Simulation summary

Task: estimate the DFT (r2SCAN) result for P on Si's site with added H near the interface of nitrided SiO2 on the polar faces of 4H-SiC (3.3 Å into 4H-SiC from interface 1, Si face (0001) of 4H-SiC against nitrided SiO₂) (remark: one site in one model; the passivant doesn't stay bonded at the defect; the same calculation in HSE06 missed its lab check).
Answer: thermodynamic charge-state transition energy (+1/0) measured from the valence band top of 4H-SiC 1.16 eV